First-principles data

compound; functional; remark; permeation barrier across the sheet, referenced to the lowest-energy site [eV]
one Mn atom on free-standing pristine monolayer 1T-PtSe2; HSE06+rVV10 on r2SCAN+rVV10 geometries; "not checked against measurements; may not be converged; assumes that the spin changes freely"; 1.77
single Ti atom on unsupported 1H-phase MoTe2 monolayer with one substitutional O at an upper-face Te site; HSE06+rVV10 on r2SCAN+rVV10 geometries; "not checked against measurements; assumes that the spin changes freely"; 4.16
one Sn atom on free-standing graphene with a divacancy; RPBE on r2SCAN+rVV10 geometries; "not checked against measurements; the highest hop lies on one face, not in the crossing; leaving the opening costs more"; 1.15
one antimony atom on free-standing monolayer 1H-MoS2 with one molybdenum vacancy; RPBE on r2SCAN+rVV10 geometries; "not checked against measurements; assumes that the spin changes freely; leaving the opening costs more"; 2.36
Ru single atom on pristine 1H-phase TaS2 monolayer, free-standing; r2SCAN+rVV10 on rev-vdW-DF2 geometries; "not checked against measurements; noisy, as this method makes the sheet falsely magnetic"; 3.15
single V atom on freestanding pristine monolayer 1T-PtSe2; RPBE on r2SCAN+rVV10 geometries; not checked against measurements; 1.78
single Co atom on freestanding pristine monolayer GaS; RPBE on r2SCAN+rVV10 geometries; not checked against measurements; 1.87
Ta adatom on a free-standing 1T-TiS2 monolayer with a nearest-neighbour S divacancy across the layer, one vacancy in the top and one in the bottom face; HSE06+rVV10 on r2SCAN+rVV10 geometries; "not checked against measurements; the empty opening is metastable; assumes that the spin changes freely; a lower state that displaces an atom of the sheet isn't counted"; 1.78